Simulation summary

HLE17 run on WP2 (C2/m), Br substituting for P (6-fold site), 1 in 24 finished: density of states N(E) averaged over approximately EF ± 0.4 eV = 0.393 states/eV per atom